aqueous-phase Si–N bond scission by F⁻/NH4⁺ in the SiN_x model cluster Si(NH2)(OH)2-NH2, 3 further explicit waters, etchant at 1 mol/L, its parts already together, associative path | ωB97M-V/C-PCM//B3LYP-D4 (remark: this method missed its lab check; the change with temperature is unreliable; ωB97M-V's Si-N barriers are far below those from measured etch rates) | lg(k/s⁻¹) per bond from Eyring theory at 80 °C and c(preassociated etchant) = 1 mol/L 4.3
the aqueous cleavage of the Si-H bond of SiH(OH)2-H by HF, 3 further explicit waters, etchant at 1 mol/L, associative path | r²SCAN-D4/SMD//B3LYP-D4 (remark: this method missed its lab check; the change with temperature is unreliable) | log10 of the reaction rate per bond in 1/s from the Eyring equation at 80 °C with 1 M etchant 4.7